Simulation summary

formula; system; functional; nearest-neighbor Zn-As distance (charge state -1) [angstrom]; Zn off-site displacement, q = -1 [angstrom]
luzonite Ga0.75Al0.25As; substitutional Zn on the Ga site (Zn_Ga), alloy with ordered site occupancies; hybrid DFT (HSE06); 2.45; 0.00